Computed values

Task: estimate the DFT-r2SCAN result for Al4HfZrO10 (space group Amm2) (remark: doubtful: the cell and its end members may not have kept one structure).
Answer: energy relative to the composition-weighted average of Al$_{2}$ZrO$_{5}$ and Al$_{2}$HfO$_{5}$ in their Cmcm forms 0.122 meV per atom